First-principles data

1. Ba2CaTeO6 [I4/m]: DFT (LDA) frequency of the lowest Γ-point optical mode (negative values denote imaginary frequencies) 23.30 1/cm, average ε∞ 4.014, n_avg (long-wavelength limit, mean over directions) 2.004, birefringence n∥ − n⊥ relative to the optic axis 0.007